isolated TiO<sub>2</sub>(101) slab of 6 cation layers cleaved from bulk anatase (I41/amd), 2×1 cell, bare, doped with 2 La for Ti and 1 O vacancy per 39 Å² cell, dopants in the second cation layer by one-shot HSE06 on r²SCAN+rVV10 orbitals and geometries (remark: the same calculation in r2SCAN+rVV10 missed its lab check) => segregation energy from the film's middle (negative if favorable) 0.045 eV per La